Calculated properties

| crystal | symmetry | case | theory | mean voltage of filling it with Li [V] | capacity on filling it with Li [mAh/g] |
|---|---|---|---|---|---|
| Mn3CrO8 | P2/m | element: Li | r2SCAN+U | 3.86 | 149 |